First-principles data

With r2SCAN+rVV10, we obtain for LiHo(CN2)2 (C2/m) a shear modulus of 21.5 GPa and a Young's modulus of 58 GPa. Calculations on YMn2H6 (F-43m) with r²SCAN yield a calculated band gap of 1.74 eV. Calculations on potassium tetrahydroaluminate (Cmcm) with r²SCAN yield a net magnetic moment of 0.00 μB/atom. With r²SCAN, we obtain for NbV2Al (Fm-3m) a largest atomic moment of 2.10 μB, a magnetisation of 0.00 T and a lead of parallel spins over the best other order of -367 meV per magnetic atom. With r²SCAN, we obtain for Na2CoMnO4 (Imma) a largest atomic moment of 2.63 μB, a magnetisation of 0.00 T and a lead of parallel spins over the best other order of -65.3 meV per magnetic atom. Measurements on VB2 (P6/mmm) find a formation enthalpy of -203.76 kJ/mol (298 K). With GGA-PBE, we obtain for vanadium diboride (I4_1/amd) a formation energy of -0.73 eV/atom. Calculations on Sc6Fe14Co8Al (Fm-3m) with r²SCAN yield a density of 6.43 g/cm³, an energy above competing phases of 64 meV/atom, a cohesive energy of 4.71 eV/atom and a states at Fermi level of 0.51 per eV per atom. Calculations on FeCoIr2 (P4/mmm) with r2SCAN+rVV10 yield a volume of 12.9 Å³/atom.